First-principles data

- NbTiFe [Imma]: rMS-RPBEl (remark: doubtful: it relaxed to a cell whose proportions differ from the given one's by over 8%) magnetic moment 0.14 μB/atom